Simulation summary

mBEEF gives Ge replacing Si (Ge_Si) (6-fold site) in Ti2MoC2Si [P3m1] (site fraction 1/8) (remark: doubtful: it includes the strain energy of another functional's geometry) a substitution energy of -0.09 eV.
MACE-MPA-0+D3(BJ) (machine-learned potential) gives Ag substituting for Ca in CaGe2O5 [Pbam] (1 in 4) a substitution energy of 7.76 eV.
DFT (r2SCAN) predicts that I substituting for Te in Ga4SnSb2Te [I-42m] (1 in 4) (remark: doubtful) has a substitution energy of 1.00 eV.
hybrid DFT (HSE06) gives Ag replacing Ni (Ag_Ni) in MgNi2 [Fd-3m] (site fraction 1/16) a substitution energy of 0.65 eV.
DFT (PBEsol) predicts that Ag replacing Ni (Ag_Ni) (8-fold site) in Ni3Sb2As2 [P21/c] (site fraction 1/12) has a substitution energy of 1.55 eV.
DFT (PBEsol) gives Pd replacing Pt (Pd_Pt) in SrPt2GaAl [I-4m2] (site fraction 1/10) a substitution energy of 0.49 eV.
r²SCAN+SOC predicts that Hf replacing Ti (Hf_Ti) in alpha-Ti2O3 (site fraction 1/16) has a substitution energy of 0.06 eV.
hybrid DFT (HSE06) predicts that Mo replacing Rh (Mo_Rh) (12-fold site) in Rh2Al5 [P63/mmc] (site fraction 1/8) (remark: doubtful: it includes the strain energy of another functional's geometry) has a substitution energy of 3.14 eV.
hybrid DFT (HSE06) gives As substituting for P (next to 4 In) in In2AlN2P [Pm] (1 in 4) a substitution energy of 0.53 eV.
DFT (r2SCAN) gives Zr replacing Hf (Zr_Hf) in HfRhCuAl [F-43m] (site fraction 1/8) a substitution energy of 0.08 eV.
DFT (r2SCAN) predicts that S replacing I (S_I) in CaMn2I6 [P-31m] (site fraction 1/18) (remark: doubtful: it includes the strain energy of another functional's geometry) has a substitution energy of 1.25 eV.
DFT (r2SCAN) gives Bi replacing Sb (Bi_Sb) (6-fold site) in LaSb5O12 [R-3m] (site fraction 1/10) (remark: doubtful) a substitution energy of 2.73 eV.
r²SCAN-L gives F replacing O (F_O) (3-fold site) in LaAlGeO5 [C2/c] (site fraction 1/20) (remark: doubtful: it includes the strain energy of another functional's geometry) a substitution energy of 1.23 eV.
hybrid DFT (HSE06) gives Sn replacing Ca (Sn_Ca) in orthorhombic CaGeO3 perovskite (site fraction 1/8) a substitution energy of 5.85 eV.
MACE-MPA-0 (machine-learned potential) gives Fe replacing Si (Fe_Si) in A15 Mo3Si (site fraction 1/8) a substitution energy of 1.51 eV.
r²SCAN+D3(BJ) gives Se replacing Cl (Se_Cl) in ZrCl2I2 [P2/c] (site fraction 1/12) a substitution energy of 2.46 eV.
DFT (r2SCAN) predicts that P substituting for Se (site 1 of 3) in Rb2Sb2SSe3 [P1] (1 in 12) has a substitution energy of 2.01 eV.
MACE-MPA-0 (machine-learned potential) predicts that Cl substituting for Se in Sc5Se4S [I4/m] (1 in 12) has a substitution energy of 0.84 eV.
DFT (PBEsol) predicts that Ba replacing K (Ba_K) in K2Te3 [Pnma] (site fraction 1/16) has a substitution energy of -1.40 eV.
SevenNet-0 (machine-learned potential) predicts that Pb replacing Al (Pb_Al) in La5Pd2Al [Fmmm] (site fraction 1/4) has a substitution energy of -0.77 eV.
hybrid DFT (HSE06) gives Ni substituting for Pt (site 2 of 4) in Sc2NbPt9 [P4/mmm] (1 in 18) a substitution energy of 0.96 eV.
r²SCAN+SOC predicts that vanadium replacing Nb (site 1 of 2) in TiNb3Mo4 [Pmmm] (site fraction 1/12) (remark: doubtful: it includes the strain energy of another functional's geometry) has a substitution energy of 0.22 eV.
DFT (r2SCAN) gives Fe substituting for Ni in CoPt4Ni4 [I4/mmm] (1 in 12) a substitution energy of -0.70 eV.
DFT (PBEsol) predicts that P replacing Si (P_Si) (site 1 of 9) in ordered Sn0.0625Ge0.375Si0.5625 [Pm] (site fraction 1/18) has a substitution energy of 0.23 eV.
AM05 predicts that Si replacing As (Si_As) in Pd7CuAs2 [I4/mmm] (site fraction 1/6) (remark: doubtful: it includes the strain energy of another functional's geometry) has a substitution energy of -1.07 eV.
DFT (r2SCAN) predicts that Cd substituting for Ge in Fe13Ge3 [Pm-3m] (1 in 6) has a substitution energy of 1.38 eV.
DFT (r2SCAN) gives Zn replacing In (Zn_In) in La6In2C [Fm-3m] (site fraction 1/8) a substitution energy of 1.46 eV.
DFT (PBEsol) predicts that Cr replacing Ru (Cr_Ru) in RuAl6 [Cmcm] (site fraction 1/4) (remark: doubtful) has a substitution energy of 1.42 eV.
PET-OMat-S (machine-learned potential) gives Ir replacing Cr (Ir_Cr) in C15 NbCr2 [Fd-3m] (site fraction 1/16) a substitution energy of -0.68 eV.
hybrid DFT (HSE06) gives Sc substituting for Ba in BaCaO2 [Pnma] (1 in 8) a substitution energy of 0.80 eV.
DFT (r2SCAN) predicts that Pb replacing In (Pb_In) (6-fold site) in a sheet of In3Se4 (site fraction 1/12) has a substitution energy of 0.21 eV.
r²SCAN+rVV10 gives Sb replacing As (Sb_As) in SrRh2As2 [I4/mmm] (site fraction 1/10) a substitution energy of 0.53 eV.